compound	space group	case	method	magnetization M [μB per atom]
rutile MoO2	P42/mnm	(110) surface, 6.5 Å film	HISS	0.67
Ni3Fe2Pt	P1	-	BEEF-vdW	1.31